Computed values

| compound | space group | method | remark | highest Γ-point phonon frequency [cm^-1] |
|---|---|---|---|---|
| trigonal CdTlSbBr$_{6}$ | P312 | MACE-MPA-0+D3(BJ) (machine-learned potential) | without LO-TO splitting | 172 |